Simulation summary

r2SCAN+rVV10 on rev-vdW-DF2 geometries gives an ordered monolayer of the sulfonic acid C18H38O3S (R-SO3H → RSO3* + ½ H2, R = octadecyl) on clean Co(0001) (4.76 molecules/nm², 1 per cell) (remark: not checked against measurements) a per-molecule reaction energy ΔE_r (from the uncoated surface and gaseous reactant, ΔE_r < 0 favorable) of -2.92 eV and a surface work function prior to functionalisation of 5.10 eV.